First-principles data

r2SCAN on PBEsol geometries gives randomly distributed substitutional Re on Al sites in Al₆Re (space group Cmcm) (concentration 7% on the aluminum sublattice, 6.1 per 100 sites overall) (remark: the perfect host distorts too; many defects may have changed form on relaxing) an approximate relative contribution of aluminum to the PDOS at EF of 23 % and an approximate relative contribution of rhenium to the PDOS at EF of 77 %. r2SCAN on PBEsol geometries gives randomly distributed Si vacancies in PtSi (space group Pnma) (concentration 12% on the silicon sublattice, 6.0 per 100 sites overall) (remark: the perfect host distorts too; a cell changed shape, which a film might not allow) an approximate relative contribution of silicon to the PDOS at EF of 18 % and an approximate relative contribution of platinum to the PDOS at EF of 82 %. r2SCAN on PBEsol geometries gives randomly distributed substitutional Al on Mo sites in Mo (space group Im3̄m) (c = 6.0/100 per lattice site) an approximate relative contribution of molybdenum to the PDOS at EF of 100 % and an approximate relative contribution of aluminum to the PDOS at EF of 0.0 %. r2SCAN on PBEsol geometries predicts that hydrogen atoms inserted at random interstitial positions in TiSi₂ (space group Fddd) (c = 6.2/100 per lattice site) has an approximate relative contribution of titanium to the PDOS at EF of 83 %, an approximate relative contribution of silicon to the PDOS at EF of 17 % and an approximate relative contribution of hydrogen to the PDOS at EF of 0.0 %. r2SCAN on PBEsol geometries gives randomly distributed substitutional P on Cu sites in Cu (space group Fm3̄m) (c = 5.8/100 per lattice site) an approximate relative contribution of copper to the PDOS at EF of 95 % and an approximate relative contribution of phosphorus to the PDOS at EF of 5 %. r2SCAN on PBEsol geometries gives randomly placed Pd vacancies in PdAl (space group P213) (6.2 per 100 lattice sites, or 12% of the Pd sites) an approximate relative contribution of aluminum to the PDOS at EF of 19 % and an approximate relative contribution of palladium to the PDOS at EF of 81 %. PBEsol predicts that structurally amorphous Co₈₀Si₂₀ (melt-quenched, begun with parallel moments) (remark: a learned potential made the glass) has an approximate fraction of the projected DOS at the Fermi energy on Co atoms of 99 % and an approximate fraction of the projected DOS at the Fermi energy on Si atoms of 1 %. r2SCAN on PBEsol geometries predicts that randomly placed Si vacancies in RhSi (space group Pnma) (3.0 per 100 lattice sites, or 6% of the Si sites) has an approximate relative contribution of silicon to the PDOS at EF of 11 % and an approximate relative contribution of rhodium to the PDOS at EF of 89 %. r2SCAN on PBEsol geometries gives randomly distributed Co vacancies in CoSi₂ (space group Fm3̄m) (concentration 17% on the cobalt sublattice, 5.8 per 100 sites overall) an approximate relative contribution of cobalt to the PDOS at EF of 72 % and an approximate relative contribution of silicon to the PDOS at EF of 28 %. r2SCAN on PBEsol geometries predicts that antisite disorder in Al3Sc (space group Pm-3m) (long-range order parameter 0.49, where 1 is ordered and 0 random) has an approximate relative contribution of scandium to the PDOS at EF of 74 % and an approximate relative contribution of aluminum to the PDOS at EF of 26 %. r2SCAN on PBEsol geometries predicts that structurally amorphous Rh₂Si (quenched from the melt) (remark: a learned potential made the glass) has an approximate fraction of the projected DOS at the Fermi energy on Rh atoms of 97 % and an approximate fraction of the projected DOS at the Fermi energy on Si atoms of 3 %. r2SCAN on PBEsol geometries predicts that atomic site-swapping disorder in VSi₂ (space group P6₂22) (LRO parameter 0.90, ordered = 1, random = 0) has an approximate relative contribution of vanadium to the PDOS at EF of 91 % and an approximate relative contribution of silicon to the PDOS at EF of 9 %. r2SCAN on PBEsol geometries gives randomly distributed Si vacancies in ZrSi (space group Cmcm) (concentration 12% on the silicon sublattice, 6.2 per 100 sites overall) an approximate relative contribution of zirconium to the PDOS at EF of 93 % and an approximate relative contribution of silicon to the PDOS at EF of 7 %. r2SCAN on PBEsol geometries predicts that randomly placed Si atoms on Ta sites in TaN (space group P-6m2) (5.9 per 100 lattice sites, or 12% of the Ta sites) has an approximate relative contribution of tantalum to the PDOS at EF of 84 %, an approximate relative contribution of nitrogen to the PDOS at EF of 13 % and an approximate relative contribution of silicon to the PDOS at EF of 3 %. r2SCAN on PBEsol geometries predicts that randomly distributed substitutional P on Si sites in NiSi (space group Pnma) (concentration 6% on the silicon sublattice, 3.1 per 100 sites overall) has an approximate relative contribution of nickel to the PDOS at EF of 80 %, an approximate relative contribution of silicon to the PDOS at EF of 18 % and an approximate relative contribution of phosphorus to the PDOS at EF of 2 %. r2SCAN on PBEsol geometries gives randomly distributed substitutional Cl on N sites in TiN (space group Fm3̄m) (concentration 6% on the nitrogen sublattice, 2.9 per 100 sites overall) an approximate relative contribution of titanium to the PDOS at EF of 90 %, an approximate relative contribution of nitrogen to the PDOS at EF of 9 % and an approximate relative contribution of chlorine to the PDOS at EF of 0.0 %. r2SCAN on PBEsol geometries predicts that randomly placed Ru atoms on Al sites in Ru2Al3 (space group I4/mmm) (3.0 per 100 lattice sites, or 5% of the Al sites) (remark: run without spin, though such a defect may be magnetic) has an approximate relative contribution of aluminum to the PDOS at EF of 5 % and an approximate relative contribution of ruthenium to the PDOS at EF of 95 %. r2SCAN on PBEsol geometries gives randomly placed Al atoms on V sites in Al3V (space group I4/mmm) (D022 structure, 6.2 per 100 lattice sites, or 25% of the V sites) an approximate relative contribution of aluminum to the PDOS at EF of 18 % and an approximate relative contribution of vanadium to the PDOS at EF of 82 %. r2SCAN on PBEsol geometries gives structurally amorphous Ir₈₀Si₂₀ (quenched from the melt) (remark: a learned potential made the glass) an approximate fraction of the projected DOS at the Fermi energy on Ir atoms of 99 % and an approximate fraction of the projected DOS at the Fermi energy on Si atoms of 1 %. r2SCAN on PBEsol geometries gives randomly placed interstitial O atoms in Ni2Al3 (space group P-3m1) (6.0 per 100 lattice sites, begun on the site that a DFT search chose) (remark: the interstitials may not be on their most stable site; many interstitials left their starting site; not fully relaxed) an approximate relative contribution of aluminum to the PDOS at EF of 15 %, an approximate relative contribution of nickel to the PDOS at EF of 82 % and an approximate relative contribution of oxygen to the PDOS at EF of 3 %. r2SCAN on PBEsol geometries predicts that atomic site-swapping disorder in ScAl (space group Pm3̄m) (LRO parameter 0.75, ordered = 1, random = 0) (remark: run without spin, though such a defect may be magnetic) has an approximate relative contribution of scandium to the PDOS at EF of 94 % and an approximate relative contribution of aluminum to the PDOS at EF of 6 %. r2SCAN on PBEsol geometries gives randomly distributed substitutional Al on Ni sites in Ni₅Al₃ (space group Cmmm) (concentration 10% on the nickel sublattice, 6.2 per 100 sites overall) an approximate relative contribution of aluminum to the PDOS at EF of 6 % and an approximate relative contribution of nickel to the PDOS at EF of 94 %. r2SCAN on PBEsol geometries gives oxygen atoms inserted at random interstitial positions in TaSi₂ (space group P6₂22) (c = 12.2/100 per lattice site) (remark: the interstitials may not be on their most stable site) an approximate relative contribution of tantalum to the PDOS at EF of 80 %, an approximate relative contribution of silicon to the PDOS at EF of 16 % and an approximate relative contribution of oxygen to the PDOS at EF of 4 %. r2SCAN on PBEsol geometries predicts that randomly placed interstitial B atoms in Ru (space group P63/mmc) (6.2 per 100 lattice sites) has an approximate relative contribution of ruthenium to the PDOS at EF of 100 % and an approximate relative contribution of boron to the PDOS at EF of 0.0 %.